crystal  symmetry  case  functional  remark  result
Ir(111) with one fcc-bound O atom per four top-layer Ir atoms (2×2 periodicity)  -  surface Ir atom (bonded to 9 Ir, and to F of the adsorbate; 1.2 Å below the adsorbate-free surface's top heavy atom) beside reacted CF2 (split into CF (on Ir and O) and F (on Ir)), adsorbate coverage of 0.98 per nm²  r²SCAN on r²SCAN+rVV10 geometries  other products may be lower  ground-state Bader charge of Ir 0.31 e; atoms-in-molecules (AIM) charge on Ir with the core vacancy present and its charge counted 0.13 e
amorphous In-Ga-Zn-O (In:Ga:Zn = 5:1:3)  -  Zn atom (bonded to 4 O; to 5 O without the defect; 2.56 Å from the defect) at an O vacancy (charge 0; the missing O was bonded to 2 In and 2 Zn; nearest metals In at 1.4 Å, Zn at 1.8 Å, Zn at 2.6 Å, In at 2.6 Å and Zn at 3.1 Å)  r²SCAN  such values missed their lab check; a learned potential made the glass  C_Q (e²qQ/h) of ⁶⁷Zn 36.1 MHz; quadrupolar asymmetry 0.30
SiHCH₃/Cu(111)  -  -  rev-vdW-DF2  -  shortest Si-Cu distance (adsorbate Si, surface Cu) 2.28 angstrom; shortest H-Cu distance (adsorbate H, surface Cu) 1.71 angstrom; intra-adsorbate C–H bond length 1.10 angstrom; intra-adsorbate C–Si bond length 1.88 angstrom; intra-adsorbate Si–H bond length 1.62 angstrom
the reaction MoO2I* → MoO2* + I* on Mo(110)  -  -  harmonic transition-state theory on RPBE//rev-vdW-DF2  a bond is so stretched that an adsorbate may be little more than its pieces  log10 of the forward rate coefficient in s⁻¹ at 200 °C 11.5; log10 of the forward rate coefficient in s⁻¹ at 300 °C 11.6; log10 of the forward rate coefficient in s⁻¹ at 400 °C 11.7
SF₆ adsorbate on a bare α-Al₂O₃(0001) slab  -  associative (non-dissociative) adsorption at 0.73 nm⁻²  r²SCAN+rVV10  -  shortest adsorbate–surface F–Al distance 2.03 angstrom; largest S-F bond length change upon adsorption 0.095 angstrom
InGaZnO4  P2/m  Pt on Ga's site, Ga and Zn ordered in rows, charge +2, spin 1/2, about C1 symmetry, nucleus: O with 1 Pt at 1.91 Å, 1 Ga at 1.93 Å and 1 Zn at 2.13 Å, 1.91 Å from the atom with the most spin  DD-PBE0 on HSE06 geometries  -  ¹⁷O Fermi contact term -37.1 MHz; anisotropic ¹⁷O hyperfine coupling constant b (A∥ = a + 2b) -24.2 MHz; ¹⁷O NQCC 9.92 MHz; net unpaired spin inside the atomic Voronoi polyhedron 0.134 electrons
an extra Cu atom in amorphous InGaZnO4  -  charge +1, mean over cells  r²SCAN  a learned potential made the glass  q_Bader(Cu) at the starting point of migration 0.76 e; net magnetic moment (spin) before the hop 0 Bohr magnetons; Cu nearest-neighbor distance before migration 1.85 angstrom; E_strain(IS) of the amorphous host, migration 1.01 eV
amorphous In-Ga-Zn-O (In:Ga:Zn = 4:2:3)  -  O atom (bonded to 1 In and 2 Ga; 3.36 Å from the defect) at interstitial H (charge +1; as a hydroxyl; nearest metals Zn at 2.5 Å, In at 2.6 Å, In at 2.9 Å, In at 3.1 Å and Ga at 3.2 Å)  LAK on r²SCAN geometries  such values missed their lab check; a learned potential made the glass  ¹⁷O quadrupolar coupling constant C_Q 5.06 MHz
the gas-phase dissociative ionization e⁻ + HfCl2(OtBu) → HfCl(OtBu) + Cl⁺ + 2 e⁻  -  -  B2GP-PLYP-D3(BJ)//ωB97X-D3(BJ)  not checked against measurements; the spin-orbit correction may lower a closed shell slightly too much  thermodynamic threshold energy at 0 K 17.99 eV
zinc-blende GeSi  F-43m  Cd on Ge's site  DD-RSH-CAM  a charge may not be stable  zero-phonon line energy E_ZPL for capture of a hole by the defect with charge -1 0.58 eV; Franck–Condon shift for hole capture at charge -1 0.08 eV; mean energy of the phonons coupled to hole capture by a centre of charge -1 40 meV; lower bound on the Huang–Rhys factor S for hole capture in charge state -1 2.1; classical hole capture barrier (q = -1) 0.73 eV; vertical emission energy for radiative hole capture by the -1 state 0.49 eV
the gas-phase dissociation SiCl(NMe2)2⁺ → SiCl(NMe2) + NMe2⁺  -  -  ωB97M-V//ωB97X-D3(BJ)  not checked against measurements; a ground state's spin is unsure; the ion is taken intact, though it has a lower isomer  dissociation energy at 0 K 4.94 eV
2×1-reconstructed Si(100) slab with both atoms of every dimer singly H-terminated  -  C atom (in C2HF3O2; bonded to 2 O and C, and to Si of the surface) of reacted CF3COOH (inserted into a surface Si-Si bond), adsorbate coverage of 0.85 per nm²  HSE06 ΔSCF on r²SCAN+rVV10 geometries  other products may be lower  EB(C 1s) (adsorbate-free surface E_vac = 0, calibrated to one experimental line) 292.62 eV
AuCu3-type YPt₃  -  r2SCAN-relaxed structure  GGA-PBEsol  -  ballistic-limit conductance per cross-sectional area, current crossing the (001) plane 0.681 ×10¹⁵ S/m²; ballistic-limit conductance per cross-sectional area, current crossing the (110) plane 0.701 ×10¹⁵ S/m²; ballistic-limit conductance per cross-sectional area, current crossing the (111) plane 0.732 ×10¹⁵ S/m²
HfZrO₄  Pc  O vacancy defect, polar orthorhombic phase, Hf and Zr in alternate (001) planes, charge -1, spin 1/2, on the O site with 2 Hf and 2 Zr at a mean 2.19 Å, about C1 symmetry, nucleus: Hf with 6 O at 2.05 to 2.21 Å, 3.26 Å from the atom with the most spin  r²SCAN on HSE06 geometries  -  net unpaired spin inside the atomic Voronoi polyhedron 0.063 electrons
wurtzite GaN  P63mc  S on N's site next to interstitial F, charge 0  r²SCAN  -  Bader partial charge q on one gallium atom lying 3.3 Å from the defect center 1.53 e; Bader partial charge q on one nitrogen atom lying 3.6 Å from the defect center -1.61 e; mean Bader charge per atom for 2 N atoms lying 4.1 Å from the defect center -1.60 e
the gas-phase dissociation CrF2 → CrF + F  -  -  CCSD(T)//ωB97X-D3(BJ)  not checked against measurements  BDE at 0 K 5.28 eV
aqueous Si-O scission with H₂PO₄⁻ as the etching species (Si(OH)₃-OSi(OH)₃ cluster for SiO₂)  -  3 additional explicit water molecules, 1 M etchant, associative mechanism  r²SCAN-D4/SMD//B3LYP-D4  this method missed its lab check; the change with temperature is unreliable  base-10 logarithm of the per-bond Eyring rate in s⁻¹ at 80 °C and an etchant concentration of 1 mol L⁻¹ 3.1; base-10 logarithm of the per-bond Eyring rate in s⁻¹ at 160 °C and an etchant concentration of 1 mol L⁻¹ 3.9
the gas-phase dissociative ionization e⁻ + SnF4(NMe3) → SnF3(NMe3)⁺ + F + 2 e⁻  -  -  PBE0-D3(BJ)//ωB97X-D3(BJ)  not checked against measurements  thermodynamic threshold energy at 0 K 11.83 eV
β-Si3N4(0001) with 6.0 NH2 and 6.0 NH per nm²  -  reaction N-Ti(NMe2)3* + NH3 → N-Ti(NH2)(NMe2)2* + HNMe2 (co-reactant's ligand exchange; following N-H* + Ti(NMe2)4 → N-Ti(NMe2)3* + HNMe2; the grafted Ti is bonded to one NH of the surface), 1.50 nm² cell  ωB97M-V//r²SCAN+rVV10  not checked against measurements  E_ads before reaction (negative = bound) -0.34 eV; energy of the separated products relative to the separated reactants -0.01 eV; reaction energy ΔE, separated reactants → adsorbed products (before desorption) 0.24 eV
wurtzite ZnO  P6₃mc  pair made of a F-for-O substitution and a Zn vacancy defect, charge +1, spin 1, about Cs symmetry, nucleus: Zn with 4 O at 1.94 to 2.01 Å, 2.01 Å from the atom with the most spin, mean of 2 alike, the lower in isotropic coupling's size of 2 such  HSE  -  ⁶⁷Zn electric quadrupole coupling e²qQ/h 17.5 MHz; η_EFG 0.23; net unpaired spin inside the atomic Voronoi polyhedron 0.008 electrons; local s-channel spin population (PAW-sphere projection) -0.005 electrons; l = 1 component of the spin population in the atom's PAW sphere -0.005 electrons; Nd↑ − Nd↓ in the atom's PAW sphere 0.018 electrons
ligand substitution in water (C₅H₇NO₄²⁻ + [In(H₂O)₆]³⁺ ⇌ [In(C₅H₇NO₄)(H₂O)₃]⁺ + 3 H₂O)  -  ligand, in any protonation state: L-glutamate  ωB97M-V/SMD//B3LYP-D4 with no outer waters  this method missed its lab check; the method's mean absolute error on like measurements is 8.1 log units  lg K for complex formation at 25 °C 29.0; standard free energy of reaction (ΔG°_r, 25 °C) -165.6 kJ/mol
breaking of the Si–H bond in Si(OH)F₂-H by aqueous OH⁻  -  3 additional explicit water molecules, 1 M etchant, associative mechanism  ωB97M-V/SMD//B3LYP-D4  this method missed its lab check; the change with temperature is unreliable  Gibbs free energy of activation ΔG‡ at 80 °C for the greatest climb from the reactants or any previously reached minimum 73.6 kJ/mol; base-10 logarithm of the per-bond Eyring rate in s⁻¹ at 80 °C and an etchant concentration of 1 mol L⁻¹ 2.0
a free-standing (010) film of 6 cation layers cut from monoclinic (P21/c) ZrO2  -  in-plane lattice relaxed, with areas as cut, bare  HSE06 on r²SCAN+rVV10 geometries  this method missed its lab check; the k-mesh can miss a band edge  depth of the bulk valence band maximum below the average of the two surface vacuum levels 8.80 eV
dissociative electron attachment to gas-phase TeH(SiH₃) producing TeH⁻ and SiH₃  -  -  CCSD(T)//ωB97X-D3(BJ)  not checked against measurements  thermodynamic threshold energy at 0 K 0.59 eV
amorphous form of Ga₂O₃  -  Ga atom (bonded to 5 O at 1.86 to 2.24 Å), pristine structure from quench run 4  HSE06 on r²SCAN geometries  such values missed their lab check; a learned potential made the glass  ⁷¹Ga C_Q -18.1 MHz
layered hexagonal GaN alloyed with Gd (16.7% of the cation sublattice), flat layers imposed  -  zero pressure, one Ga₄₀Gd₈N₄₈ SQS  DFT-LDA  not checked against measurements  lattice parameter a 3.402 angstrom; unit-cell edge c 4.726 angstrom
HfN  Fm3̄m  vacancy-mediated migration of Ta, replacing hafnium, with a hafnium-site vacancy as its partner  optB86b-vdW on r²SCAN geometries  not checked against measurements  Eb(solute–vacancy), with Eb > 0 for attraction 0.09 eV
reaction Rh(acac)(cod)* → Rh(cod)* + acac* on Rh(111) precovered with 1.3 acac per nm²  -  1.57 nm² cell, acac: acetylacetonate, cod: 1,5-cyclooctadiene  RPBE//rev-vdW-DF2  the reactant is unbound in this method, so this means little  activation energy from the adsorbed reactant 0.12 eV
an NbOI2-type monolayer of NbOI2  -  at -4% biaxial strain, relaxed from a polar start  r²SCAN+rVV10  this method missed its lab check; it has no polar well  polar displacement of the metals along the metal-oxygen chain axis 0.000 Å
gas-phase ion-pair formation e⁻ + InMe2(GeH3) → InMe(GeH3)⁺ + CH3⁻ + e⁻  -  -  B2GP-PLYP-D3(BJ)//ωB97X-D3(BJ)  not checked against measurements  thermodynamic threshold energy at 0 K 8.50 eV
NaLuPd₆O₈  Pm3̄  r2SCAN-relaxed structure  LAK  it has a gap, or nearly one, in some functional, so may be no metal  ballistic-limit conductance per cross-sectional area, current crossing the (001) plane 0.0652 ×10¹⁵ S/m²; ballistic-limit conductance per cross-sectional area, current crossing the (110) plane 0.0696 ×10¹⁵ S/m²; ballistic-limit conductance per cross-sectional area, current crossing the (111) plane 0.0698 ×10¹⁵ S/m²
two-atom system of uncharged Fe and Zr in free space  -  head-on impact, CM-frame energies, lowest electronic state obtained  scalar-relativistic LDA  not checked against measurements  distance of closest approach r0 at E = 1 eV 1.423 angstrom; distance of closest approach r0 at E = 3 eV 1.391 angstrom; distance of closest approach r0 at E = 10 eV 1.309 angstrom; distance of closest approach r0 at E = 30 eV 1.177 angstrom; distance of closest approach r0 at E = 100 eV 0.981 angstrom; distance of closest approach r0 at E = 300 eV 0.791 angstrom